With r2SCAN, we obtain for tetragonal LaAl3Si in I4mm, no. 107 an elastic tensor component C11 of 113 GPa, an elastic tensor component C12 of 58.7 GPa, an elastic tensor component C13 of 60.4 GPa, an elastic tensor component C33 of 133 GPa, an elastic tensor component C44 of 29.8 GPa and an elastic tensor component C66 of 48.8 GPa.
With r2SCAN, we obtain for monoclinic PdRh2Te4 in C2/m, no. 12 an elastic tensor component C46 of -0.2 GPa.
Calculations on hexagonal Ba2Au2AsP in P-6m2, no. 187 with r2SCAN+rVV10 yield an elastic tensor component C11 of 132 GPa, an elastic tensor component C12 of 45.8 GPa, an elastic tensor component C13 of 36.2 GPa, an elastic tensor component C33 of 87.0 GPa and an elastic tensor component C44 of 33.5 GPa.
Calculations on monoclinic Sr4Pd2Ga3 in C2/m, no. 12 with r2SCAN yield an elastic tensor component C46 of -7.9 GPa.
Calculations on monoclinic C6H6CoN8O4 in C2/c, no. 15 with r2SCAN+rVV10 yield an elastic tensor component C46 of -0.9 GPa.
Calculations on triclinic AgIBr in P-1, no. 2 with r2SCAN+rVV10 yield an elastic tensor component C24 of -9.2 GPa, an elastic tensor component C25 of -9.1 GPa, an elastic tensor component C26 of 1.8 GPa, an elastic tensor component C34 of -6.1 GPa, an elastic tensor component C35 of -6.1 GPa and an elastic tensor component C36 of 1.2 GPa.
With r2SCAN, we obtain for cubic ZrSi64 in P-43m, no. 215 an elastic tensor component C11 of 158 GPa, an elastic tensor component C12 of 65.5 GPa and an elastic tensor component C44 of 68.8 GPa.
With r2SCAN, we obtain for monoclinic Lu2Te4O11 in C2/c, no. 15 an elastic tensor component C11 of 168 GPa, an elastic tensor component C12 of 37.1 GPa, an elastic tensor component C13 of 47.9 GPa, an elastic tensor component C22 of 141 GPa, an elastic tensor component C23 of 46.2 GPa and an elastic tensor component C33 of 82.6 GPa.
Calculations on cubic FeCuAl2 in Fm-3m, no. 225 with r2SCAN yield an elastic tensor component C11 of 203 GPa, an elastic tensor component C12 of 106 GPa and an elastic tensor component C44 of 121 GPa.
Calculations on rhombohedral RbTl2Ga3F12 in R-3m, no. 166 with r2SCAN yield an elastic tensor component C11 of 93.9 GPa, an elastic tensor component C12 of 32.8 GPa, an elastic tensor component C13 of 16.1 GPa, an elastic tensor component C33 of 40.1 GPa, an elastic tensor component C44 of 6.9 GPa and an elastic tensor component C14 of -0.2 GPa.
Calculations on orthorhombic SnSe2 in Ibam, no. 72 with r2SCAN+rVV10 (remark: elastically unstable) yield an elastic tensor component C11 of 14.2 GPa, an elastic tensor component C12 of 10.1 GPa, an elastic tensor component C13 of -0.2 GPa, an elastic tensor component C22 of 14.2 GPa, an elastic tensor component C23 of 5.3 GPa and an elastic tensor component C33 of 90.4 GPa.
Calculations on triclinic AgMnF6 in P-1, no. 2 with r2SCAN+U yield an elastic tensor component C44 of 27.4 GPa, an elastic tensor component C55 of 27.5 GPa, an elastic tensor component C66 of 18.1 GPa, an elastic tensor component C14 of 12.9 GPa, an elastic tensor component C15 of -6.8 GPa and an elastic tensor component C16 of 1.0 GPa.
Calculations on monoclinic BiGa2AlSe6 in C2/c, no. 15 with r2SCAN+rVV10 yield an elastic tensor component C11 of 22.5 GPa, an elastic tensor component C12 of 9.1 GPa, an elastic tensor component C13 of 14.6 GPa, an elastic tensor component C22 of 37.4 GPa, an elastic tensor component C23 of 18.3 GPa and an elastic tensor component C33 of 44.3 GPa.
Calculations on Co4Ni in Immm with r2SCAN yield an elastic tensor component C11 of 380 GPa, an elastic tensor component C12 of 187 GPa, an elastic tensor component C13 of 57.4 GPa, an elastic tensor component C22 of 302 GPa, an elastic tensor component C23 of 180 GPa and an elastic tensor component C33 of 386 GPa.
With r2SCAN, we obtain for orthorhombic YbMgSi in Pnma, no. 62 an elastic tensor component C11 of 109 GPa, an elastic tensor component C12 of 29.9 GPa, an elastic tensor component C13 of 24.7 GPa, an elastic tensor component C22 of 116 GPa, an elastic tensor component C23 of 45.2 GPa and an elastic tensor component C33 of 99.8 GPa.
With r2SCAN+U, we obtain for triclinic Ba8Fe8O21 in P1, no. 1 an elastic tensor component C45 of 1.2 GPa, an elastic tensor component C46 of 0.5 GPa and an elastic tensor component C56 of -18.9 GPa.
Calculations on orthorhombic AgBiSBr2 in Cmcm, no. 63 with r2SCAN+rVV10 yield an elastic tensor component C11 of 64.3 GPa, an elastic tensor component C12 of 32.9 GPa, an elastic tensor component C13 of 33.2 GPa, an elastic tensor component C22 of 49.1 GPa, an elastic tensor component C23 of 33.1 GPa and an elastic tensor component C33 of 101 GPa.
With r2SCAN, we obtain for trigonal BaYPt2P2 in P-3m1, no. 164 an elastic tensor component C11 of 201 GPa, an elastic tensor component C12 of 110 GPa, an elastic tensor component C13 of 56.0 GPa, an elastic tensor component C33 of 143 GPa, an elastic tensor component C44 of 39.9 GPa and an elastic tensor component C14 of 6.1 GPa.
With r2SCAN, we obtain for CuScW2O8 in P-1 an elastic tensor component C45 of -5.2 GPa, an elastic tensor component C46 of -14.8 GPa and an elastic tensor component C56 of -0.7 GPa.
With r2SCAN, we obtain for rhombohedral Sr2Pd3Sn in R-3m, no. 166 an elastic tensor component C11 of 117 GPa, an elastic tensor component C12 of 42.6 GPa, an elastic tensor component C13 of 61.7 GPa, an elastic tensor component C33 of 143 GPa, an elastic tensor component C44 of 15.4 GPa and an elastic tensor component C14 of 3.1 GPa.
With r2SCAN, we obtain for monoclinic ZnAl2Se2S2 in C2, no. 5 an elastic tensor component C11 of 102 GPa, an elastic tensor component C12 of 38.5 GPa, an elastic tensor component C13 of 11.6 GPa, an elastic tensor component C22 of 74.0 GPa, an elastic tensor component C23 of 37.2 GPa and an elastic tensor component C33 of 86.6 GPa.
Calculations on Sr2MgAsP in Cmc21 with r2SCAN+rVV10 yield an elastic tensor component C11 of 103 GPa, an elastic tensor component C12 of 28.0 GPa, an elastic tensor component C13 of 27.5 GPa, an elastic tensor component C22 of 78.5 GPa, an elastic tensor component C23 of 33.9 GPa and an elastic tensor component C33 of 58.9 GPa.
Calculations on triclinic NiO2F in P-1, no. 2 with r2SCAN+U+rVV10 yield an elastic tensor component C24 of -0.1 GPa, an elastic tensor component C25 of 1.1 GPa, an elastic tensor component C26 of 0.0 GPa, an elastic tensor component C34 of 0.0 GPa, an elastic tensor component C35 of 2.8 GPa and an elastic tensor component C36 of 0.0 GPa.
Calculations on orthorhombic Ca3Ag2In9 in Immm, no. 71 with r2SCAN yield an elastic tensor component C44 of 31.5 GPa, an elastic tensor component C55 of 21.5 GPa and an elastic tensor component C66 of 29.5 GPa.
Calculations on monoclinic BiInO3 in C2/c, no. 15 with r2SCAN yield an elastic tensor component C11 of 153 GPa, an elastic tensor component C12 of 39.2 GPa, an elastic tensor component C13 of 76.9 GPa, an elastic tensor component C22 of 117 GPa, an elastic tensor component C23 of 52.8 GPa and an elastic tensor component C33 of 197 GPa.
Calculations on monoclinic Zn6Ga5Al in C2/m, no. 12 with r2SCAN yield an elastic tensor component C46 of -11.3 GPa.
With r2SCAN, we obtain for monoclinic YZrTaN3 in P21/m, no. 11 an elastic tensor component C46 of -8.7 GPa.
Calculations on Zr2C in R-3m with r2SCAN yield an elastic tensor component C11 of 278 GPa, an elastic tensor component C12 of 65.3 GPa, an elastic tensor component C13 of 55.3 GPa, an elastic tensor component C33 of 208 GPa, an elastic tensor component C44 of 38.3 GPa and an elastic tensor component C14 of -21.7 GPa.
With r2SCAN, we obtain for rhombohedral ScFeCo2 in R-3m, no. 166 an elastic tensor component C11 of 209 GPa, an elastic tensor component C12 of 124 GPa, an elastic tensor component C13 of 95.5 GPa, an elastic tensor component C33 of 270 GPa, an elastic tensor component C44 of 65.0 GPa and an elastic tensor component C14 of 13.4 GPa.
Calculations on Ti5Te in Cmmm with r2SCAN yield an elastic tensor component C44 of 69.1 GPa, an elastic tensor component C55 of 106 GPa and an elastic tensor component C66 of 51.7 GPa.
Calculations on CrTiTe4 in C2/m with r2SCAN+rVV10 yield an elastic tensor component C11 of 41.9 GPa, an elastic tensor component C12 of 26.2 GPa, an elastic tensor component C13 of 21.2 GPa, an elastic tensor component C22 of 81.6 GPa, an elastic tensor component C23 of 15.6 GPa and an elastic tensor component C33 of 73.8 GPa.
With r2SCAN, we obtain for Mg3Al in P63/mmc an elastic tensor component C11 of 80.7 GPa, an elastic tensor component C12 of 35.7 GPa, an elastic tensor component C13 of 31.6 GPa, an elastic tensor component C33 of 76.6 GPa and an elastic tensor component C44 of 14.5 GPa.